Computed values

FeCoPtPdNi8 [Pm, #6]
functional: revPBE
remark: doubtful: it includes the strain energy of another functional's geometry
energy of mixing ΔE_mix (reference states: Fe2PtPdNi8 and Co2PtPdNi8, both in space group Pm): -0.195 meV atom⁻¹